Computed values

Compound & System & Method & Remark & Result \\
\hline
a Si dangling bond (backed by three N) near the interface of Si3N4 on the polar faces of Al0.25Ga0.75N & 5.1 Å into the amorphous Si3N4 from interface 2, the N face, (000-1), of Al0.25Ga0.75N against Si3N4, total charge 0, reaction: among the atoms of Si-H + NH3, a step that breaks Si-H, Si-H and N-H and forms Si-H, Si-H and H-N & HISS & one path at one site in one model; not checked against measurements & ΔE$_{IS}$ relative to a lone neutral passivated DB and NH$_3$ gas 0.70 eV; product-state energy referenced to the isolated neutral passivated defect and gaseous NH$_3$ 0.71 eV \\
dangling bond of N3≡Ga• type near the SiO$_2$ interface with both polar faces of Al$_{0.25}$Ga$_{0.75}$N & 0.6 Å into the Al0.25Ga0.75N from interface 1, the metal face, (0001), of Al0.25Ga0.75N against SiO2, total charge 0, reaction: among the atoms of Ga-H + NH3, a step that breaks Ga-H, Ga-O and N-H and forms Al-N, Al-H, Ga-O and H-H & r²SCAN & one path at one site in one model; the H2 is bound to the site; not checked against measurements & ΔE$_{IS}$ relative to a lone neutral passivated DB and NH$_3$ gas -1.77 eV; product-state energy referenced to the isolated neutral passivated defect and gaseous NH$_3$ -0.62 eV \\
germanium dangling bond with two Ge neighbors and one O neighbor, near the interface between Ge(001) and GeO$_2$ & 0.9 Å into the Ge from interface 1, total charge 0, reaction: Ge-H + NH3 → Ge-NH2 + H2 & HISS & one path at one site in one model; the bonds that change differ from those named; an end point may not be fully relaxed; may include a change elsewhere in the stack; the path dips below its start; not checked against measurements & ΔE$_{IS}$ relative to a lone neutral passivated DB and NH$_3$ gas 0.69 eV \\
silicon dangling bond with two O back-bonds and one Si back-bond near the SiO$_2$/Si(110) interface & 1.4 Å into the amorphous SiO2 from interface 1, total charge 0, reaction: Si-H + NH3 → Si-NH2 + H2 & RPBE & one path at one site in one model; an end point may not be fully relaxed; the path dips below its start; not checked against measurements & ΔE$_{IS}$ relative to a lone neutral passivated DB and NH$_3$ gas 1.71 eV \\